Calculated properties

[r²SCAN] O vacancy plus S close to the interface between Al2O3 and the (0001) face of GaN, amorphous Al2O3 on GaN(0001) (Ga face), interface no. 1, 0.8 Å from the interface into the Al2O3 (remark: one site in one model; a lower structure may be missing; includes a wider rearrangement of the stack; not checked against measurements): dissociation energy for release of a free S atom, defect charge q = +2 in both initial and final states = 1.92 eV, sulfur binding energy referenced to the free atom (Fermi energy at the GaN valence-band maximum, positive if favourable) = 1.92 eV
[HISS] defect complex of an oxygen vacancy and an added sulfur atom near the a-Al2O3/a-SiO2 heterointerface, in the amorphous Al2O3, 0.6 Å away from interface 1 (remark: one site in one model; a lower structure may be missing; includes a wider rearrangement of the stack; its depth differs with its charge; not checked against measurements): dissociation energy for release of a free S atom, defect charge q = +2 in both initial and final states = 1.61 eV, dissociation energy for release of a free S atom, EF = E_VBM of a-Al2O3 = 2.50 eV